Calculated properties

amorphous InGaZnO4 of low density (4.75 g/cm³), Ga atom (bonded to 4 O at 1.80 to 1.90 Å), defect-free, quenched sample 6 by r²SCAN with semicore states (remark: such values missed their lab check; a learned potential made the glass) → nuclear quadrupole coupling constant C_Q of ⁷¹Ga -19.6 MHz